Relaxed structures from a DFT study of the reaction SiCl4* → SiCl3* + Cl* on Ni-terminated δ-Ni2Si(100) (axes b < a < c) precovered with 2.9 PF3 per nm²

They can include metastable forms and reference structures, such as a clean host or a free molecule. Learned potentials proposed many of the starting structures, and made any amorphous part.

A slab (F9Ni48P3Si24), relaxed in rev-vdW-DF2 with the first 32 atoms held:
84
Lattice="10.2355 0 0 -0.551 10.2207 0 0 0 25" pbc="T T F"
Ni 0.311 1.679 6
Ni 7.85 4.234 6
Ni 5.154 6.789 6
Ni 2.457 9.344 6
Ni 4.737 0.949 6.646
Ni 2.041 3.504 6.646
Ni 9.58 6.059 6.646
Ni 6.883 8.614 6.646
Si 9.008 0.055 6.872
Si 6.311 2.61 6.872
Si 3.615 5.165 6.872
Si 0.918 7.72 6.872
Si 2.542 1.332 7.232
Si -0.155 3.887 7.232
Si 7.384 6.443 7.232
Si 4.687 8.998 7.232
Ni 8.507 2.226 7.459
Ni 5.81 4.782 7.459
Ni 3.114 7.337 7.459
Ni 0.417 9.892 7.459
Ni 6.777 0.401 8.104
Ni 4.081 2.956 8.104
Ni 1.384 5.511 8.104
Ni 8.923 8.067 8.104
Ni 0.762 2.154 8.508
Ni 8.3 4.709 8.508
Ni 5.604 7.264 8.508
Ni 2.907 9.819 8.508
Ni 9.268 0.329 9.154
Ni 6.571 2.884 9.154
Ni 3.874 5.439 9.154
Ni 1.178 7.994 9.154
Si 5.008 1.228 9.315
Si 2.298 3.791 9.313
Si 9.842 6.331 9.34
Si 7.148 8.886 9.32
Si 6.047 5.032 9.72
Si 8.714 2.461 9.809
Si 3.341 7.566 9.797
Si 0.655 10.141 9.785
Ni 2.806 1.613 9.891
Ni 0.065 4.124 9.917
Ni 7.621 6.685 9.905
Ni 4.916 9.236 9.9
Ni 1.775 5.964 10.535
Ni 9.353 8.496 10.527
Ni 7.187 0.803 10.575
Ni 4.588 3.5 10.723
Ni 0.341 1.714 11.055
Ni 7.751 4.25 11.083
Ni 5.176 6.702 11.079
Ni 2.499 9.387 11.05
Ni 4.733 0.944 11.528
Ni 2.026 3.487 11.522
Ni 6.823 8.558 11.529
Ni 9.539 5.99 11.564
Si 2.511 1.295 12.158
Ni 8.469 2.186 12.236
Si -0.182 3.844 12.246
Si 3.552 5.087 12.24
Si 7.353 6.397 12.196
Ni 3.072 7.305 12.224
Si 4.654 8.975 12.211
Ni 0.382 9.844 12.226
Si 8.378 10.185 12.182
Si 6.226 2.542 12.285
Si 0.829 7.62 12.276
Ni 5.8 4.777 12.717
Ni 1.345 5.445 12.886
Ni 8.862 8.01 12.854
Ni 6.741 0.337 12.965
Ni 3.963 2.856 13.05
P 5.991 5.216 14.753
P 6.835 0.029 15.019
P 3.377 2.363 14.992
F 6.885 6.424 15.265
F 3.456 0.837 15.408
F 1.859 2.61 15.363
F 4.697 5.594 15.57
F 6.591 4.117 15.707
F 5.384 9.128 15.675
F 7.664 9.806 15.65
F 6.499 1.196 16.027
F 4.007 2.964 16.308
